Calculated properties

WSnS2Te2 (Cm), Sb substituting for Te (9-fold site), 1 in 12 / HSE06 / near-Fermi-level density of states (DOS, window half-width ≈ 0.4 eV): 0.238 states/eV per atom
orthorhombic PtNi2Al3 (Pmmm) / HSE06 / near-Fermi-level density of states (DOS, window half-width ≈ 0.4 eV): 0.299 states/eV per atom
tetragonal La2Ni4GaSi3 (P-4m2), neutral vacant Ni site (Va_{Ni}) (site 3 of 3), supercell of 30 atoms / HSE06 / near-Fermi-level density of states (DOS, window half-width ≈ 0.4 eV): 0.505 states/eV per atom
Dy2AuAl6Si4 (R-3m) / v2-sregTM (remark: not the ground state) / near-Fermi-level density of states (DOS, window half-width ≈ 0.4 eV): 0.750 states/eV per atom / degree of spin polarisation around EF: -72.16 % / highest spin moment of any atom: 4.451 μ_B
monoclinic Fr2AlSb2 (C2/c), Cd incorporated on the Al sublattice (Cd_{Al}), 1 out of 6 / r2SCAN (remark: doubtful: the average over energy may be far from the value at the Fermi level itself, and can even change the other way) / near-Fermi-level density of states (DOS, window half-width ≈ 0.4 eV): 0.829 states/eV per atom
orthorhombic Sc3Te4 (Cmmm) / PBEsol / near-Fermi-level density of states (DOS, window half-width ≈ 0.4 eV): 0.383 states/eV per atom
orthorhombic SrMg2In6 (Immm), neutral vacant Sr site (Va_{Sr}), supercell of 36 atoms / r²SCAN-L / near-Fermi-level density of states (DOS, window half-width ≈ 0.4 eV): 0.384 states/eV per atom
trigonal BaSrZn2SiSn (P3m1) / r²SCAN+SOC / near-Fermi-level density of states (DOS, window half-width ≈ 0.4 eV): 0.269 states/eV per atom
Nb2SSeTe2 (P3m1) / r²SCAN-L (remark: doubtful: the cell's symmetry or starting geometry may have kept it from a lower structure) / near-Fermi-level density of states (DOS, window half-width ≈ 0.4 eV): 0.707 states/eV per atom
hexagonal BaRh2In9 (P6/mmm), Ge incorporated on the In sublattice (Ge_{In}) (10-fold site), 1 out of 18 / HSE06 / near-Fermi-level density of states (DOS, window half-width ≈ 0.4 eV): 0.262 states/eV per atom
Hf3TaSe8, neutral Ta-on-Hf antisite defect (Ta_{Hf}) (site 2 of 2) in a sheet, supercell of 36 atoms / r²SCAN+D3(BJ) / near-Fermi-level density of states (DOS, window half-width ≈ 0.4 eV): 0.267 states/eV per atom
monoclinic BaYMnS4 (P2_1/m), Ca incorporated on the Ba sublattice (Ca_{Ba}), 1 out of 4 / PBEsol / near-Fermi-level density of states (DOS, window half-width ≈ 0.4 eV): 0.265 states/eV per atom / degree of spin polarisation around EF: 92.07 % / total magnetic moment per cell: 16 μ_B / highest spin moment of any atom: 3.179 μ_B